{"formula": "AlN (wurtzite), Li content 8.33% and Hf content 16.7% of cation sites", "case": "zero stress, one Al36Hf8Li4N48 special quasirandom structure (SQS)", "xc": "r2SCAN", "remark": "the same calculation in r2SCAN+rVV10 missed its lab check", "electromechanical coupling kt² [%]": 17.6}
{"formula": "Ga dangling bond (two As and one O neighbours) near the interface of Al2O3 on Ga-terminated GaAs(001)", "case": "0.7 Å into GaAs from interface 1 (cation-terminated top (001) face of GaAs, in contact with Al2O3)", "xc": "HSE06", "remark": "one site in one model; a metastable level; this method failed its lab check on Si and SiC; includes rebonding", "vertical level above valence band of GaAs (charge +1 to 0) [eV]": 1.75, "relaxation energy after the vertical transition (charge +1 to 0) [eV]": 0.60, "vertical level above valence band of GaAs (charge 0 to +1) [eV]": 0.34, "relaxation energy after the vertical transition (charge 0 to +1) [eV]": 0.80, "mass-weighted displacement ΔQ between the charge states (+1/0) [amu^½ Å]": 7.1}
{"formula": "the reaction SiCl* → Cl* + Si* on Rh(211) precovered with 23.4 Si per nm²", "case": "1.07 nm² cell", "xc": "RPBE//rev-vdW-DF2", "remark": "the layer has a lower arrangement that the search missed; the barrier may be far too high, as the path may not begin at the reactant's lowest pose; the surface itself rearranges; counts from the reactant's rearranged layer; the top may be too high, as its layer is in a higher form than the reactant's; only an estimate, as no saddle converged", "energy of the transition state less that on the clean surface, both relative to the gas [eV]": 5.47}
{"formula": "low-density SiO2 glass", "case": "one Cl2 molecule, passing through a ring of 10 Si and 10 O at one periodic cell's bottleneck, centred 2.78 Å from the nearest atom of the undisturbed structure, closest contact 2.86 Å between Cl of the gas and O of the glass", "xc": "rev-vdW-DF2 on r2SCAN+rVV10 geometries", "remark": "not checked against measurements; the glass is a bond-switching model", "barrier to permeation (highest point of the easiest path through the glass, relative to the free gas) [eV]": -0.01, "barrier to diffusion (highest point of the easiest path through the glass, relative to the lowest site) [eV]": 0.47}
{"formula": "the gas-phase dissociative electron attachment e⁻ + Ru(OMe)3 → Ru(OMe)2⁻ + OCH3", "xc": "ωB97M-V//ωB97X-D3(BJ)", "remark": "not checked against measurements", "thermochemical threshold energy at 0 K [eV]": 1.21}
{"formula": "bixbyite Y2O3", "case": "H_i–Si_Y complex, most stable geometry for each charge state", "xc": "r2SCAN", "remark": "not checked against measurements", "lowest principal value of the elastic dipole (positive if it expands the crystal) (charge 0) [eV]": -1.2, "middle principal value of the elastic dipole (positive if it expands the crystal) (charge 0) [eV]": -1.2, "highest principal value of the elastic dipole (positive if it expands the crystal) (charge 0) [eV]": 5.1}
{"formula": "Σ9 (221)[1-10] symmetric tilt grain boundary in CsCl-type NiAl", "case": "normal tensile loading at 0 K, zero lateral strain, bicrystal of 56 sites, 4.0 Å minimum width, 14 Å GB spacing, cutoff 450 eV", "xc": "r2SCAN", "remark": "not checked against measurements; a lower structure of the boundary may exist; usually a few % past an instability", "ideal tensile strength (the highest normal stress) [GPa]": 22.6}
{"formula": "RuSi", "sg": "Pm-3m", "case": "randomly placed Ru vacancies, c = 2.8/100 per lattice site, or 6% relative to Ru sites only", "xc": "r2SCAN on PBEsol geometries", "rough share of the projected density of states at the Fermi level (on Si) [%]": 19, "rough share of the projected density of states at the Fermi level (on Ru) [%]": 81}
{"formula": "slab of Si(110) whose top-layer atoms are each capped with one H", "case": "etch step (*Si)(*SiH)2SiH + H2O(g) → (*Si)(*SiH)SiH(OH) + *SiH2 (H2O breaking the Si-Si chain bond), 1.25 nm² supercell", "xc": "HSE06-D3(BJ)//r2SCAN+rVV10 with a CCSD(T) cluster correction", "remark": "not checked against measurements", "adsorption energy before reaction (negative if bound) [eV]": -0.11, "reaction energy (from the separated reactants to the product) [eV]": 0.23}
{"formula": "near-interfacial V_O defect with one H atom added, a-Al2O3 on a-InGaZnO4", "case": "at a depth of 1.4 Å in amorphous Al2O3 from interface 2", "xc": "r2SCAN", "remark": "one site in one model; a nearby site is lower; a lower state of another sort isn't counted; a lower structure may be missing; the passivant doesn't stay bonded at the defect; includes a wider rearrangement of the stack; its depth differs with its charge; not checked against measurements", "binding energy (positive if bound) relative to a free H atom (Fermi level at the VBM of amorphous InGaZnO4) [eV]": 4.21, "binding energy (positive if bound) relative to a free H atom (Fermi level at mid-gap of amorphous InGaZnO4) [eV]": 3.45, "binding energy (positive if bound) relative to a free H atom (Fermi level at the CBM of amorphous InGaZnO4) [eV]": 2.70}
{"formula": "O vacancy with added F near the interface of amorphous HfO2 on monolayer WSe2", "case": "at a depth of 2.0 Å in amorphous HfO2 from interface 1", "xc": "HISS", "remark": "one site in one model; includes a wider rearrangement of the stack; not checked against measurements", "binding energy (positive if bound) relative to a free F atom (charge +1 before and after) [eV]": 7.56}
{"formula": "scandium–tin neutral-atom pair in isolation", "case": "Sc → Sn (at rest), vs. E_lab, classical scattering on the repulsive part of V(r), lowest state found", "xc": "scalar-relativistic r2SCAN", "remark": "not checked against measurements", "nuclear stopping cross section (at 138 eV) [eV Å²]": 255, "nuclear stopping cross section (at 414 eV) [eV Å²]": 454, "nuclear stopping cross section (at 1379 eV) [eV Å²]": 783, "nuclear stopping cross section (at 4136 eV) [eV Å²]": 1190}